First-principles data

| Formula | Symmetry | System | Theory | Remark | Result |
|---|---|---|---|---|---|
| tin indium telluride SnIn₂Te₄ | R3̄m, #166 | - | N12-SX | - | calculated band gap 0.00 eV |
| cadmium zinc selenide CdZn₂Se₃ | Imm2, #44 | P = 4 GPa | PET-OMAD-S (machine-learned potential) | - | volume 22.7 Å³ per atom |
| V3PdCu | Fmm2 | - | AM05 | - | density of states within about 0.4 eV of the Fermi level 0.937 states/eV per atom |
| TiTa2Mn | P4/mmm | - | HSE | - | calculated band gap 0.00 eV |
| Pb₄CdSTe₄ | R3̄m, #166 | - | GGA-PBEsol | - | elastic Debye temperature 171.8 K |
| Ca₃Al₂GaSi₂TaO₁₄ | C2, #5 | - | GGA-PBEsol | - | shear modulus (Hill average) 42.49 GPa; Young's modulus (Hill average) 112.8 GPa; highest zone-centre vibration of the computed cell 974.2 cm⁻¹; energy of mixing from Ca3Ga3Si2TaO14 and Ca3Al3Si2TaO14 in the P321 structure 0.432 meV/atom; Poisson's ratio (Hill average) 0.327; longitudinal speed of sound in a polycrystal 6.229 km/s |
| Cs₄AuHCl₂ | P2/m, #10 | +1.5% uniaxial deformation along [010], cell otherwise fixed | TASK | - | calculated smallest direct gap 4.176 eV |
| In₆P₃AsSb₂ | P3m1, #156 | -1.5% uniaxial strain parallel to [11̄00] | GGA-PBEsol | - | volume 28.6 Å³ per atom |
| TiNbAl intermetallic | P6₃/mmc, #194 | - | r²SCAN | - | calculated band gap 0.00 eV |
| zirconium selenide ZrSe | P6₃mc, #186 | - | rev-vdW-DF2 | - | energy relative to the P-6m2 structure 575.1 meV/atom |
| Al5P2As2Sb | R3m | - | GGA-PBEsol | - | calculated smallest direct gap 0.709 eV |
| Ga₅In₂As₄Sb₃ | R3m, #160 | - | HSE12s | - | calculated band gap 0.00 eV |
| ordered K₀.₅Li₀.₅CuBr₂ | I222, #23 | -0.5% uniaxial strain parallel to [010] | PBEsol+D3 | - | calculated band gap 1.70 eV |
| Lu2IrNi3 | R-3m | - | r2SCAN+rVV10 | - | density of states within about 0.2 eV of the Fermi level 0.875 states/eV per atom |
| ordered Cs₁.₅Rb₀.₅LiP | Pm, #6 | - | r²SCAN | doubtful | hole mass (harmonic mean over directions) 1.760 m_e |
| Li6Ag2B | Fm-3m | on the lattice of Pd6Ag2B | r²SCAN | - | density of states within about 0.2 eV of the Fermi level 0.384 states/eV per atom |
| calcium zinc oxide Ca₂ZnO₃ | Immm, #71 | - | HSE | - | volume 12.5 Å³ per atom |
| LiZrRuP | F-43m | - | LDA | - | volume 13.5 Å³ per atom |
| CaPdNiP2 | I-4m2 | +1.2% uniaxial strain along [001] | GGA-PBEsol | without LO-TO splitting | highest zone-center phonon 401 cm⁻¹ |
| HfTi₃CN | Amm2, #38 | - | GGA-PBEsol | - | elastic Debye temperature 570.8 K |
| ordered InP₀.₄As₀.₆ | Cm, #8 | - | r²SCAN | - | electron effective mass 0.03 electron masses |
| Ta₂WNi intermetallic | P4/mmm, #123 | - | LDA | - | volume 15.1 Å³ per atom |
| LiScSTe | Cc, #9 | - | r²SCAN | without LO-TO splitting | highest zone-center phonon 348 cm⁻¹ |
| Nb₅W intermetallic | C2/m, #12 | - | GGA-PBEsol | - | volume 17.1 Å³ per atom |
| TiAgCu intermetallic | I4mm, #107 | at the lattice parameters of ZrAgCu | PBEsol+SOC | - | magnetic moment 0.16 μB per atom |
| Sc₂IrAg intermetallic | P4/mmm, #123 | - | HISS+SOC | - | calculated band gap 0.00 eV |
| Mn₂CoAl intermetallic | F4̄3m, #216 | +1% uniaxial strain parallel to [001] | HLE17 | - | calculated band gap 0.00 eV |
| LaAu₅Zn intermetallic | I4̄m2, #119 | - | HSE12s+SOC | - | volume 19.6 Å³ per atom |
| nickel gallium oxide NiGaO₃ | P6₃/mmc, #194 | - | optB86b-vdW | - | magnetic moment 0.20 μB per atom |
| CrB-type calcium monosilicide | - | -1% uniaxial strain parallel to [100] | PBEsol+D3 | - | density of states within about 0.2 eV of the Fermi level 0.479 states/eV per atom; mean Fermi velocity 3.762 10⁵ m/s; energy relative to the unstrained cell 0.722 meV/atom; uniaxial stress, positive in tension -0.904 GPa |
| tantalum cobalt silicide Ta₄CoSi | I422, #97 | +1.6% uniaxial deformation along [110], cell otherwise fixed | SG4 | - | calculated band gap 0.00 eV |
| scandium tin telluride Sc₃SnTe₂ | Immm, #71 | - | PET-OMAD-S (machine-learned potential) | - | bulk modulus 68 GPa |